low-density amorphous InGaZnO4 (4.75 g/cm³), Zn atom (bonded to 4 O; 3.12 Å from the defect) at an O vacancy (charge +2; the missing O was bonded to 1 In and 3 Zn; nearest metals In at 2.0 Å, Zn at 2.0 Å, Zn at 2.3 Å, Zn at 3.1 Å and Zn at 3.2 Å) by r2SCAN (remark: such values missed their lab check; a learned potential made the glass) → C_Q(⁶⁷Zn) 7.9 MHz, EFG tensor asymmetry 0.77